First-principles data

CeMgCu2 in P63/mmc, No. 194; DFT (r2SCAN); net magnetization: 0.03 Bohr magnetons per atom
Ce4O4Se3 in C2/m; DFT (r2SCAN); net magnetization: 0.34 Bohr magnetons per atom
CoAu3Zn4 in P4/mmm, No. 123; DFT (r2SCAN); net magnetization: 0.00 Bohr magnetons per atom
Rb3CuHg2Cl9 in C2/m, No. 12; r²SCAN+U+rVV10; net magnetization: 0.00 Bohr magnetons per atom
LaCoPdSi2 in I-4m2, No. 119; DFT (r2SCAN); net magnetization: 0.00 Bohr magnetons per atom
PbYbF7 in P21, No. 4; DFT (r2SCAN); net magnetization: 0.11 Bohr magnetons per atom
KGeVSe3 in P21/m; r²SCAN+rVV10; net magnetization: 0.33 Bohr magnetons per atom
CaCuGe2O6 in P21/c, No. 14; r²SCAN+U; net magnetization: 0.00 Bohr magnetons per atom